crystal, space group, functional, lowest optical phonon at the zone centre (negative if imaginary) [cm⁻¹]
Nb3W3Al2, R32, r2SCAN, 58.64